Sc$_{2}$NiRu (Fm$\bar{3}$m, cubic) | DFT (r2SCAN) | mean atomic volume 16 Å^3/atom
Mg16Zn16OTe31 (Cmm2) | HSEsol | mean atomic volume 30 Å^3/atom
GdAs31Te16Se32 (Cm) | r²SCAN+rVV10 | mean atomic volume 26 Å^3/atom
Sr7Nb2O12 (R-3) | MS2 | mean atomic volume 16 Å^3/atom